DFT results

Compound & System & Theory & Remark & Result \\
\hline
amorphous InGaZnO4 of low density (4.75 g/cm³) & Ga atom (bonded to 4 O; 2.89 Å from the defect) at an O vacancy (charge +2; the missing O was bonded to 1 In, 1 Ga and 1 Zn; nearest metals Zn at 2.0 Å, In at 2.3 Å, Ga at 2.9 Å, Zn at 3.2 Å and Ga at 3.3 Å) & r2SCAN & such values missed their lab check; a learned potential made the glass & quadrupole coupling C_Q of ⁷¹Ga 25.3 MHz; field-gradient asymmetry η 0.71 \\
amorphous Ga2O3 & Ga atom (bonded to 5 O; 3.86 Å from the defect) at an O vacancy (charge 0; the missing O was bonded to 3 Ga; nearest metals Ga at 1.6 Å, Ga at 1.6 Å, Ga at 3.0 Å, Ga at 3.1 Å and Ga at 3.8 Å) & HSE06 on r²SCAN geometries & such values missed their lab check; a learned potential made the glass & quadrupole coupling C_Q of ⁷¹Ga 10.5 MHz \\